DFT results

At the vdW-DF3-opt1 level, a gold substitutional on ruthenium (AuRu) in Ga2Ru2YB (P4/mmm) (1 in 8) (remark: doubtful: it includes the strain energy of another functional's geometry) shows a substitutional energy of 1.72 eV. According to DFT-HSE06, the (010) surface of BaAg5Zn2 (Immm) (7.6 Å film) (remark: doubtful: it includes the strain energy of another functional's geometry) has a surface energy σ of 0.70 J/m2. At the r²SCAN+D3(BJ) level, a zirconium substitutional on bismuth (ZrBi) in pyroxene-type GaBiO3 (1 in 8) shows a total spin magnetic moment of the cell of 1 Bohr magnetons and a maximum site-projected spin moment of 0.116 Bohr magnetons. According to DFT-HSE06, the (1 0 0) surface plane of Mg3Si2 (P4_32_12) (5.2 Å film) has a calculated band-gap energy of 0.00 eV. At the DFT-r2SCAN level, Al6Sb5As (P-62m) shows a DOS within ~0.4 eV of EF of 0.318 states/eV per atom, a VRH shear modulus G of 21.54 GPa, an E_VRH of 58.50 GPa, a ΔE_mix vs. P63/mmc AlAs and P63/mmc AlSb of 12.70 meV/atom, a Poisson's ratio (Voigt–Reuss–Hill average) of 0.358 and a vL (polycrystal) of 4.330 km/s. According to r²SCAN+D3(BJ), an atomically thin sheet of Y2CBr2 (R-3m) (2 layers) has a cleaving energy of 0.26 J/m2. At the MS0 level, Pb2Sb2O4ICl (Amm2) shows a volume of 21.1 A^3/atom. According to DFT-r2SCAN, Co4TaNb3Si4 (Pmm2) has a calculated band-gap energy of 0.00 eV. According to vdW-DF-C09, the (11-20) surface of CoPdNi2 (P-6m2) (7.7 Å film) has a magnetization M of 0.87 μB per atom. According to optB86b-vdW, an arsenic substitutional on tellurium (AsTe) (next to 4 Cd) in Cd3Mg3Se4Te2 (P3m1) (1 in 8) (remark: doubtful: the moment doesn't fit the electron count, so bands are partly filled on this k-mesh) has a total spin magnetic moment of the cell of 0.556 Bohr magnetons and a maximum site-projected spin moment of 0.112 Bohr magnetons. At the DFT-r2SCAN level, an aluminum substitutional on silicon (AlSi) in PtBa2Si (Amm2) (1 in 8) shows an a-axis lattice constant of 4.524 Å, a cell parameter along the b axis of 5.128 Å, a c of 10.92 Å, an average distance from the dopant site to its 2 nearest neighbors of 2.477 Å and a change in cell volume per atom of 0.857 %. According to DFT-PBEsol, Rh2MnSi (I4/mmm) has a DOS within ~0.4 eV of EF of 0.483 states/eV per atom, a spin polarisation near the Fermi level of 17.97 % and a maximum site-projected spin moment of 3.547 Bohr magnetons. At the DFT-r2SCAN level, a tin substitutional on silicon (SnSi) in Ba2SiSe4 (P2_1/m) (1 in 4) shows a substitutional energy of 0.84 eV. According to DD-RSH-CAM, a neutral As vacancy in Ba4Au2AsP (P2/m) (32-atom cell) (remark: doubtful: the k-mesh, or the interpolation on it, may be too coarse) has a total spin magnetic moment of the cell of 3 Bohr magnetons and a maximum site-projected spin moment of 0.098 Bohr magnetons. At the DFT-r2SCAN level, a substitutional chromium atom (CrSn) in diamond cubic tin (1 in 32) (remark: doubtful) shows a spin polarisation near the Fermi level of 27.22 % and a total spin magnetic moment of the cell of 3.077 Bohr magnetons. At the DFT-PBEsol level, the (1 1 0) surface plane of cubic AlNaCs2F6 (6.1 Å film) shows an IP of 6.96 eV.